Computed values

- BaTiO3 (perovskite, 8 f.u.) with Al-for-Ti substitution (×1) and interstitial H (×1), most stable arrangement identified, P1 cell fully relaxed at 0 GPa: r2SCAN+rVV10 (remark: not checked against measurements) mean Ba–X distance (X = bonded atom) 2.824 Å, shortest Ba bond length 2.708 Å, ECN of Ba 11.8, largest deviation of Ba from its ideal lattice site 0.15 Å, mean Ti–X distance (X = bonded atom) 1.955 Å, shortest Ti bond length 1.833 Å
- HfSi2 (hafnium disilicide) [Cmcm, No. 63], cleavage on the (110) plane, C49 structure, axes c < a < b, cut between atomic planes 0.70 Å apart, with Si outermost on both sides, reconstructed in a cell of 3.64 × 15.05 Å: r2SCAN (remark: not checked against measurements; r2SCAN probably overstates the clean faces' magnetism; may depend on the slab's thickness; the slab may have begun to change phase, so it may depend on the thickness) relaxed work of separation W_sep for the lowest-energy structure found with r2SCAN (both surfaces combined) 3.63 J/m2